Formula	Space group	System	Method	Result
CaCN₂	#194	-	PBEsol	lowest zone-centre optic mode frequency (negative when imaginary) 38.36 cm-1
HfZr₄Ag	#123	-	PBEsol	lowest zone-centre optic mode frequency (negative when imaginary) 56.66 cm-1
ScAg	#63	-	HSE06	lowest zone-centre optic mode frequency (negative when imaginary) 89.90 cm-1
Au₃PSSe₃	#8	-	r²SCAN	lowest zone-centre optic mode frequency (negative when imaginary) 26.40 cm-1
AgPN₂	#122	external pressure of 16 GPa	BLYP	lowest zone-centre optic mode frequency (negative when imaginary) 106.2 cm-1; ⟨ε_∞⟩ 5.742; directionally averaged long-wavelength refractive index 2.396; optical birefringence (extraordinary minus ordinary) -0.066
Ge4SnTe5	Immm	-	PET-OMAD-S (machine-learned potential)	lowest zone-centre optic mode frequency (negative when imaginary) -67.38 cm-1
Li₃YSc₂S₃Te₃	#157	+1.6% equibiaxial strain in (101̄0), other strain components zero	PET-OMAD-S (machine-learned potential)	lowest zone-centre optic mode frequency (negative when imaginary) 60.72 cm-1
YRhC₂	#38	+1% [010] uniaxial strain	PBEsol	lowest zone-centre optic mode frequency (negative when imaginary) 158.9 cm-1